First-principles data

4H-silicon carbide in P6_3mc, boron replacing carbon, 4H polytype, charge +1, spin 1, on the quasi-cubic site of C, about Cs symmetry, nucleus: C with 4 Si at 1.89 to 1.90 Å, 3.08 Å from the atom with the most spin, mean of 2 alike | HSE06 (remark: the ground state is unsure) | principal ¹³C hyperfine value (smallest in size) 0.34 MHz | principal ¹³C hyperfine value (middle in size) 2.25 MHz | principal ¹³C hyperfine value (largest in size) 16.8 MHz | core-polarization part of the isotropic ¹³C hyperfine coupling -6.76 MHz